Calculated properties

r2SCAN with a full core hole gives an O atom (neighbours Ga at 1.85 Å (which has 4 O), Ga at 1.99 Å (5 O), In at 2.23 Å (6 O), In at 2.47 Å (5 O); 3.33 Å from the defect) at an O vacancy (charge +2; the missing O was bonded to 2 Ga and 1 Zn; nearest metals Zn at 2.3 Å, Ga at 2.5 Å, Ga at 2.7 Å, In at 3.3 Å and Ga at 3.8 Å) in low-density non-crystalline InGaZnO<sub>4</sub> (mass density 5.24 g/cm³) (spectral broadening 1 eV, measured ZnO peak used as the energy calibration standard) (remark: such values missed their lab check; a learned potential made the glass; includes a lasting rearrangement of the glass) a X-ray absorption onset E<sub>onset</sub> at the O K edge (0.25 Mb criterion) of 532.12 eV, an O K-edge XAS centroid (528–548 eV) of 538.73 eV, an O K-edge XAS peak position (1st of 4 peaks) of 533.8 eV, a position of the 2nd of 4 oxygen K-edge absorption peaks of 537.5 eV, an O K-edge photoabsorption peak location (no. 3 of 4) of 539.6 eV and a photon energy of the 4th of 4 absorption maxima at the oxygen K edge of 541.2 eV.